{"formula": "clean RuAl(110) surface", "case": "ordered monolayer of the phosphonic acid C6H7O3P (R-PO(OH)2 → RPO3* + H2, R = phenyl)", "xc": "optB88-vdW on rev-vdW-DF2 geometries", "remark": "this kind of calculation missed its lab check; r2SCAN+rVV10's magnetism here may be an artefact; at one density or more, the molecules pull a cation off the surface, and may etch it", "packing density with the lowest energy per molecule (out of 3.19 and 3.99) [molecules/nm²]": 3.19}
{"formula": "V2N (divanadium nitride)", "sg": "P-31m", "case": "F bound to the V vacancy, F coordination: 3 V + 1 N, incl. E_f of the V vacancy, μ_F from F2(g), μ_V from elemental V", "xc": "PBEsol on rescaled r2SCAN geometries", "remark": "not checked against measurements", "solution energy (without zero-point energy) [eV]": 0.77, "solution energy (with zero-point energy from r2SCAN) [eV]": 0.79}
{"formula": "C interstitial near the polar-face interfaces of SiO2 on 4H-SiC, model 3", "case": "d = 5.4 Å into 4H-SiC, interface 2, 4H-SiC (000-1) (C face)/SiO2, q = +2: bonded to 1 C + 2 Si, q = -2: bonded to 4 Si", "xc": "HSE06", "remark": "one site in one model; the defect moves or rebonds away from this site; its depth differs with its charge; this method missed its lab check", "transition level above valence band of 4H-SiC (-1/-2) [eV]": 2.98, "transition level below conduction band of 4H-SiC (-1/-2) [eV]": 0.15, "transition level above valence band of amorphous SiO2 (-1/-2) [eV]": 5.69, "transition level below conduction band of amorphous SiO2 (-1/-2) [eV]": 1.78}
{"formula": "first saddle point for aqueous HF etching of the Si-O bond of Si(CH3)(OH)2-OSiH3, modelling a low-k organosilicate", "case": "1 further explicit water, etchant at 1 mol/L, associative path; at this point: Si-F forms and 2 H transfers", "xc": "B3LYP-D4/C-PCM", "Si-O distance (bond to the leaving group) [Å]": 1.718, "magnitude of the imaginary frequency [cm-1]": 164, "Si-F distance (forming bond) [Å]": 1.964, "angle between the forming bond and the bond to the leaving group [degrees]": 173}
{"formula": "ZrC (zirconium(IV) carbide)", "sg": "Fm-3m", "case": "tin diffusing by the vacancy mechanism, replacing zirconium, with a zirconium-site vacancy as its partner", "xc": "PBEsol on r2SCAN geometries", "remark": "the same calculation in r2SCAN missed its lab check; a lower path may be missing", "activation energy of diffusion at a fixed vacancy concentration [eV]": 3.14}
{"formula": "isolated Ag(ads) on biaxially strained Rh(111) (ε = −1.5%, compressive)", "xc": "GGA-PBEsol", "remark": "the same calculation in r2SCAN+rVV10 missed its lab check on metal adatoms", "adsorption energy from the free atom (negative if bound) [eV]": -2.761}
{"formula": "amorphous Ga-Zn mixed oxide with a molar Ga-to-Zn ratio of 1:5", "case": "Zn atom (bonded to 3 O; to 4 O without the defect; 2.38 Å from the defect) at an O vacancy holding one H (charge +1; as H on metal; the missing O was bonded to 1 Ga and 3 Zn; nearest metals Zn at 1.9 Å, Ga at 2.0 Å, Zn at 2.0 Å, Zn at 2.4 Å and Zn at 3.1 Å)", "xc": "r²SCAN", "remark": "not checked against measurements; a learned potential made the glass; without the cell's charged background, about 0.2 eV higher per unit of positive charge; with the core hole its sign may differ", "initial-state Zn 1s binding-energy shift (relative to its element's mean in the defect-free film) [eV]": 1.05, "initial-state Zn 1s binding-energy shift (relative to the same atom without the defect) [eV]": 0.44}
{"formula": "Ru2Al3", "sg": "I4/mmm", "case": "He migration by the interstitial mechanism, in the fastest direction, within the (001) plane", "xc": "PBEsol + harmonic transition-state theory on rescaled r2SCAN geometries and vibrations", "remark": "not checked against measurements; most of the impurity would be trapped at vacancies, so a measured diffusivity would be lower; reaching this path from the most stable site may cost more", "log10 of the diffusivity in m²/s (100 °C)": -11.4, "log10 of the diffusivity in m²/s (400 °C)": -9.0, "log10 of the diffusivity in m²/s (800 °C)": -8.0, "activation energy of diffusion (Arrhenius slope at 400 °C) [eV]": 0.38, "log10 of the diffusion prefactor D0 in m²/s (400 °C)": -6.2}